optB88-vdW predicts that the (010) surface of Sc2In2AlN5 (space group Imm2) (9.1 Å film) has an ionisation energy of 4.48 eV. PBEsol predicts that the ordered Ta$_{0.5}$Nb$_{0.5}$C (11$\bar{2}$0) surface (space group P$\bar{6}$m2) (5.5 Å thick film) has a ⟨d$_{NN}$⟩ of 2.072 Å, a separation of the film's two opposite outermost atomic planes of 4.109 Å and a shortest interatomic contact of 2.028 Å. PET-OMAD-S (machine-learned potential) gives neutral Mo on the vanadium site in MoTaV$_{2}$C$_{4}$ (space group C2/m) (relative to the pure elements, supercell of 32 atoms) a formation energy of 1.16 eV. PET-OMAD-S+D3(BJ) (machine-learned potential) predicts that a neutral Ga-on-As antisite (next to 1 Ga and 3 In) in InGa2As3 (space group P3m1) (24-atom cell, from the pure elements) has a formation energy of 1.58 eV. PBEsol gives TiLuN$_{2}$ (space group P4/mmm) a Debye temperature (elastic) of 642.3 K. LDA gives the (010) surface of W3Ge2Si4 (space group C2/m) (4.6 Å film) a γ$_{surf}$ of 2.26 J m-2. PBEsol predicts that the (11-20) surface of Ga2Al3P2As3 (space group R3m) (4.0 Å film) has an ionisation energy of 5.60 eV. r2SCAN predicts that Zn$_{5}$MgS$_{3}$Te$_{3}$ (space group Pm) has a lattice parameter a of 7.125 Å, a b of 4.114 Å and a lattice constant c of 9.995 Å.